First-principles data

- baddeleyite-type HfO2, C(O)-Si(Hf) pair, charge -1, spin 1/2, on the O site with 4 Hf at a mean 2.20 Å, about C1 symmetry, nucleus: O with 3 Hf at 2.03 to 2.14 Å, 3.06 Å from the atom with the most spin: DFT-HSE06 (remark: this charge is never the stable one) principal component of A(¹⁷O) with the smallest absolute value -4.73 MHz, oxygen-17 hyperfine interaction tensor eigenvalue with the middle absolute value -4.83 MHz, largest-magnitude principal value of the ¹⁷O hyperfine tensor -15.9 MHz, core contribution to the ¹⁷O Fermi contact term 2.82 MHz